monoclinic hafnia [P2_1/c, No. 14], Ta_Hf center, 0 charge state, S = 1/2, symmetry close to C1 / DD-PBE0 on HSE06 geometries / total spin population on the Hf atoms: 0.07 electrons / total spin population on the O atoms: 0.25 electrons / total spin population on the Ta atoms: 0.68 electrons
ordered Hf0.5Zr0.5O2 [Pc, No. 7], V_O–V_Hf, spin-1/2 center of approximate C1 symmetry in the -1 charge state, on the O site bonded to 2 Hf and 1 Zr (mean bond length 2.11 Å), polar o-phase, Hf and Zr ordered on alternate (001) planes / HSE (remark: this charge is never the stable one) / total spin population on the Hf atoms: -0.01 electrons / total spin population on the O atoms: 1.03 electrons / total spin population on the Zr atoms: -0.03 electrons
hafnium orthosilicate [I4_1/amd, No. 141], Si_Hf center, -1 charge state, S = 1/2, symmetry close to C1 / HSE / total spin population on the Hf atoms: 0.01 electrons / total spin population on the O atoms: 0.35 electrons / total spin population on the Si atoms: 0.64 electrons